Calculated properties

formula  space group  case  method  remark  E_surf [J m⁻²]
LiTaO2  P63/mmc  (0001) surface  DFT (r2SCAN)  may be polar  2.17
(0 1 1)-oriented Ag2CdSiS4 surface  Pna21, orthorhombic  -  DFT (r2SCAN)  perhaps lowered by a distortion  0.39
B2 MnZn  Pm-3m  (110) surface  DFT (r2SCAN)  -  1.49
ZrFeSi  Pnma  (201) surface  DFT (r2SCAN)  -  2.52
(3 1 1)-oriented Cu3HfTe4 surface  P-43m, cubic  -  r²SCAN+rVV10  -  0.66
Er3Tl  Pnma  (011) surface  DFT (r2SCAN)  -  1.05
Zr9Mo4B  P63/mmc  (21-30) surface  DFT (r2SCAN)  -  2.12
(1 1 0)-oriented TlSeS surface  C2, monoclinic  -  r²SCAN+rVV10  perhaps lowered by a distortion  0.31
(1 0 0)-oriented Ag2CdSiTeSe3 surface  P1, triclinic  -  DFT (r2SCAN)  -  0.28
BiMg2InN4  Pmn21  (001) surface  DFT (r2SCAN)  may be polar  1.61
(1 1 0)-oriented Ag3TaSe4 surface  P-43m, cubic  -  r²SCAN+rVV10  -  0.51
(10-14)-oriented Sr4Pd5Zn3 surface  P-6m2, hexagonal  -  DFT (r2SCAN)  -  0.76